We ran PET-OMat-S (machine-learned potential) on PtCoO$_{2}$ (space group R-3m) (+3% equibiaxial strain in (10-10)) (remark: without LO-TO splitting) and found that its highest optical phonon frequency at Γ is 640 cm⁻¹. Experimentally, unstrained PtCoO2 (delafossite, R-3m) has a highest zone-centre phonon of 728 cm⁻¹ (A1g, highest of Raman-active modes only, Raman scattering).
We ran GGA-PBEsol on AgSn$_{2}$ (space group Pnnm) (remark: without LO-TO splitting) and found that its highest optical phonon frequency at Γ is 175 cm⁻¹.
When Ta2MoCB2 (space group Pm) is calculated with GGA-PBEsol (remark: without LO-TO splitting), the highest optical phonon frequency at Γ is 1122 cm⁻¹.
We ran r2SCAN meta-GGA on In$_{3}$AsS$_{3}$ (space group Cm) (remark: without LO-TO splitting) and found that its highest optical phonon frequency at Γ is 344 cm⁻¹.
When half-Heusler ZrRuTe ([111] axis strained by +2.4%, remaining dimensions unchanged) is calculated with PET-OMat-S (machine-learned potential) (remark: without LO-TO splitting), the highest optical phonon frequency at Γ is 198 cm⁻¹.
When Ca$_{3}$S$_{2}$BrCl (space group Cm) is calculated with DFT-LDA (remark: without LO-TO splitting), the highest optical phonon frequency at Γ is 297 cm⁻¹.
When Al$_{7}$N$_{2}$P$_{4}$As (space group R3m) (in the unit cell of Ga$_{7}$N$_{2}$P$_{4}$As) is calculated with GGA-PBEsol (remark: without LO-TO splitting), the highest optical phonon frequency at Γ is 706 cm⁻¹.
We ran HSE06 hybrid DFT on Ce$_{2}$N$_{2}$S (space group P-3m1) (remark: without LO-TO splitting) and found that its highest optical phonon frequency at Γ is 516 cm⁻¹.
When ordered MoS$_{1.75}$Te$_{0.25}$ (space group R3m) is calculated with r2SCAN meta-GGA (remark: without LO-TO splitting), the highest optical phonon frequency at Γ is 441 cm⁻¹.
We ran rVV10 on GeSbS3 (space group R3m) (remark: without LO-TO splitting) and found that its highest optical phonon frequency at Γ is 290 cm⁻¹.
When Ti3Ru (space group Immm) is calculated with PET-MAD-S 1.6 (machine-learned potential) (remark: without LO-TO splitting), the highest optical phonon frequency at Γ is 278 cm⁻¹.
We ran HSE06 hybrid DFT on SrSiNb$_{2}$O$_{8}$ (space group C2/m) (remark: without LO-TO splitting) and found that its highest optical phonon frequency at Γ is 976 cm⁻¹.